formula  space group  system  theory  remark  result
Nb3Fe3C  Fd-3m  temperature: 300  Boltzmann equation in r2SCAN  without scattering by electrons or spins; metallic, and in good metals electrons carry most of the heat; the lattice part leaves out scattering by electrons, so may be too high  BTE-calculated mean phonon thermal conductivity κ$_{ph}$ at room temperature using the r²SCAN functional 16.70 W/(m K); lattice thermal conductivity along the least conductive direction at room temperature (BTE, r2SCAN) 16.70 W/(m K); highest-to-lowest directional ratio of lattice thermal conductivity κ$_{l}$ at room temperature obtained by solving the BTE with r2SCAN force constants 1.00
Be$_{3}$WN$_{4}$  #31  temperature: 300  Boltzmann equation in r2SCAN  -  BTE-calculated mean phonon thermal conductivity κ$_{ph}$ at room temperature using the r²SCAN functional 30.22 W/(m K); lattice thermal conductivity along the least conductive direction at room temperature (BTE, r2SCAN) 27.08 W/(m K); highest-to-lowest directional ratio of lattice thermal conductivity κ$_{l}$ at room temperature obtained by solving the BTE with r2SCAN force constants 1.19; mean phonon Γ/ω at room temperature (r2SCAN BTE) 0.60 %; off-diagonal share of the lattice thermal conductivity at room temperature from r2SCAN Boltzmann transport 1.00 %